Computed values

| crystal | space group | case | theory | remark | result |
|---|---|---|---|---|---|
| Pt5Se9Te | P1 | neutral Pt vacancy (site 2 of 5), 30-atom cell, from the pure elements | DFT (LDA) | doubtful: it includes the strain energy of another functional's geometry | formation energy E_f 2.86 eV |
| Fe9Al2Ga | Immm | - | PET-OMat-S (machine-learned potential) | - | transverse sound velocity vt of the polycrystalline aggregate 2.482 km/s; elastic Debye temperature θD 364.3 K |
| Ca10InLi | P-1 | - | DFT-PBEsol | - | formation enthalpy -0.07 eV/atom |
| majindeite (Mg2Mo3O8) | - | substitutional Ta on the Mo site (Ta_Mo), 1 of 6 replaced | DFT-PBEsol | doubtful: this method may have relaxed the cell to another structure than the given one | unit-cell edge length a 5.804 angstrom; length of lattice vector c 10.28 angstrom; ⟨d⟩ from the doped site to its 6 NNs 2.028 angstrom; relative change in volume per atom 0.740 % |
| Cd4PbSeTe4 | Fmmm | - | DFT-PBEsol | - | unit-cell edge length a 6.012 angstrom; b 6.013 angstrom; length of lattice vector c 30.17 angstrom; crystal density 7.591 g cm⁻³; average nearest-neighbor distance 2.954 angstrom; average distance from Pb to its 6 nearest neighbors 3.045 angstrom |
| KLi2AsBr6 | R-3 | (11-20) surface, 13.4 Å film | DFT (LDA) | - | electron affinity (EA) 4.26 eV |
| Ba3Pd2Zn4 | C2/m | substitutional Li on the Zn site (Li_Zn) (next to 1 Pd and 2 Zn), 1 of 12 replaced | BLYP | - | near-Fermi-level density of states (DOS, window half-width ≈ 0.4 eV) 0.589 states/eV per atom |
| As2AuTi6 | P31m | neutral As-site vacancy (V_As), 27-atom cell, chemical potentials of the pure elements | rev-vdW-DF2 | doubtful: it includes the strain energy of another functional's geometry | formation energy E_f 4.35 eV |